{"compound": "CdSiSb₂", "space_group": "I4̄2d", "method": "DFT-r2SCAN", "E_form [eV atom⁻¹]": 0.01}